DFT results

With RPBE, we obtain for a 2-atom W cluster on TiN(111), with a full layer of O in the places of the next N, and H on one O in three (adsorbed without reacting with the surface) (remark: the same calculation in r2SCAN+rVV10 missed its lab check; rests on an intact structure that is metastable against reacting with the surface; an idealized termination) an energy of the heaped or upright form less the flat-lying form of 0.16 eV.
Calculations on 4-atom Au cluster on α-cristobalite SiO2(101) with 4.9 F per 100 Å² (adsorbed without reacting with the surface) with HSE06+D3(BJ)//r²SCAN+rVV10 (remark: the same calculation in r2SCAN+rVV10 missed its lab check; the flat form isn't level) yield an energy of the heaped or upright form less the flat-lying form of -0.02 eV.